Simulation summary

Compound & Symmetry & Functional & Result \\
\hline
Tl$_{2}$WO$_{4}$ (thallium(I) tungstate) & #5 & r²SCAN & electron polaron level below the CBM 1.42 eV; self-trapping energy of the electron polaron 0.55 eV \\
WCdMg$_{2}$O$_{6}$ & R3, No. 146 & r²SCAN & electron polaron level below the CBM 1.39 eV; self-trapping energy of the electron polaron 0.47 eV; self-trapping energy of a metal- or metalloid-centered electron polaron 0.47 eV \\
Li$_{2}$W$_{2}$O$_{7}$ (lithium ditungstate) & #2 & r²SCAN & electron polaron level below the CBM 1.83 eV; self-trapping energy of the electron polaron 0.77 eV \\
KErW2O8 & C2/c & r²SCAN & electron polaron level below the CBM 1.49 eV; self-trapping energy of the electron polaron 0.60 eV \\
wolframite-type scandium orthotantalate & - & r²SCAN & electron polaron level below the CBM 1.19 eV; self-trapping energy of the electron polaron 0.41 eV \\
Ba$_{5}$Au$_{2}$O$_{8}$ & #139 & r²SCAN & electron polaron level below the CBM 1.55 eV; self-trapping energy of the electron polaron 0.47 eV; depth of the small electron polaron state localised on gold 1.55 eV \\
BiInTa$_{2}$O$_{8}$ & #2 & r²SCAN & electron polaron level below the CBM 1.14 eV; self-trapping energy of the electron polaron 0.23 eV; depth of the small electron polaron state localised on tantalum 0.00 eV \\
Sc$_{3}$GaO$_{6}$ & #148 & r²SCAN & electron polaron level below the CBM 0.78 eV; self-trapping energy of the electron polaron 0.24 eV \\
CuTaO$_{3}$ & #12 & r²SCAN & electron polaron level below the CBM 0.56 eV; self-trapping energy of the electron polaron 0.25 eV \\
Pb5Zr2Ti3O15 & Pmm2 & r²SCAN & electron polaron level below the CBM 0.76 eV; self-trapping energy of the electron polaron 0.25 eV; self-trapping energy of a metal- or metalloid-centered electron polaron 0.25 eV \\
ScTa(AsO$_{4}$)$_{2}$(SO$_{4}$) & #9 & r²SCAN & electron polaron level below the CBM 2.07 eV; self-trapping energy of the electron polaron 0.97 eV \\
Li$_{7}$TaO$_{6}$ & #146 & r²SCAN & electron polaron level below the CBM 2.08 eV; self-trapping energy of the electron polaron 0.88 eV; depth of the small electron polaron state localised on tantalum 2.08 eV \\
indium orthovanadate-V & - & r²SCAN & electron polaron level below the CBM 0.50 eV; self-trapping energy of the electron polaron 0.14 eV; self-trapping energy of a metal- or metalloid-centered electron polaron 0.14 eV \\
Sn$_{2}$WO$_{5}$ & #14 & r²SCAN+rVV10 & electron polaron level below the CBM 1.02 eV; self-trapping energy of the electron polaron 0.32 eV; depth of the small electron polaron state localised on tungsten 1.02 eV \\
α-TeO2 & P41212 & r²SCAN & electron polaron level below the CBM 2.58 eV; self-trapping energy of the electron polaron 0.48 eV; depth of the small electron polaron state localised on tellurium 2.58 eV \\
TbWO$_{4}$Br & #2 & r²SCAN & electron polaron level below the CBM 2.08 eV; self-trapping energy of the electron polaron 0.77 eV \\
RbCuO$_{2}$ & #63 & r²SCAN & electron polaron level below the CBM 0.94 eV; self-trapping energy of the electron polaron 0.38 eV; self-trapping energy of a metal- or metalloid-centered electron polaron 0.38 eV \\
MgCdTi2O6 & R3 & r²SCAN & electron polaron level below the CBM 1.33 eV; self-trapping energy of the electron polaron 0.54 eV; self-trapping energy of a metal- or metalloid-centered electron polaron 0.54 eV \\
Na2SnF6 & P42/mnm & r²SCAN & electron polaron level below the CBM 3.12 eV; self-trapping energy of the electron polaron 1.03 eV; self-trapping energy of a metal- or metalloid-centered electron polaron 1.03 eV \\
CaTi$_{2}$O$_{5}$ & #59 & r²SCAN & electron polaron level below the CBM 0.64 eV; self-trapping energy of the electron polaron 0.15 eV; depth of the small electron polaron state localised on titanium 0.64 eV \\
SrGeTeO6 & P312 & r²SCAN & electron polaron level below the CBM 1.97 eV; self-trapping energy of the electron polaron 0.45 eV; self-trapping energy of a metal- or metalloid-centered electron polaron 0.45 eV \\
triclinic bismuth orthoniobate & - & r²SCAN & electron polaron level below the CBM 0.79 eV; self-trapping energy of the electron polaron 0.24 eV; depth of the small electron polaron state localised on bismuth 0.00 eV \\
tetragonal scheelite bismuth orthovanadate & - & r²SCAN & electron polaron level below the CBM 1.08 eV; self-trapping energy of the electron polaron 0.42 eV; depth of the small electron polaron state localised on bismuth 0.00 eV \\
zircon-type yttrium vanadate & - & r²SCAN & electron polaron level below the CBM 1.28 eV; self-trapping energy of the electron polaron 0.39 eV; self-trapping energy of a metal- or metalloid-centered electron polaron 0.39 eV \\
ZnWO4 & P2/c & r²SCAN & electron polaron level below the CBM 0.68 eV; self-trapping energy of the electron polaron 0.10 eV; self-trapping energy of a metal- or metalloid-centered electron polaron 0.10 eV \\
1:2 ordered perovskite barium magnesium niobium oxide & - & r²SCAN & electron polaron level below the CBM 0.97 eV; self-trapping energy of the electron polaron 0.15 eV \\